Simulation summary

| compound | symmetry | system | functional | result |
|---|---|---|---|---|
| Sr2Pt4NiSi3 | P-4m2 | Sn substituting for Si (5-fold site), 1 in 12 | DFT-r2SCAN | lattice constant a 4.341 Å; lattice constant c 9.836 Å; mean distance from the doped site to its 5 nearest neighbours 2.760 Å; change in volume per atom 2.190 % |
| dipalladium silicide (Pd$_{2}$Si) | P31m, No. 157 | Sn dopant on a Si site (Sn$_{Si}$) (site 2 of 2), 1 in 9 | DFT-PBEsol | lattice constant a 6.572 Å; lattice constant c 3.413 Å; mean distance from the doped site to its 9 nearest neighbours 2.704 Å; change in volume per atom 2.273 % |